First-principles data

## diffusion of W along the (11-23)[1-100] symmetric tilt GB in hcp Ru
PBEsol results
remark: the same calculation in r2SCAN missed its lab check; may depend on the cell's width
W interstitial(cy) migration barrier along [11-2-2]: 1.60 eV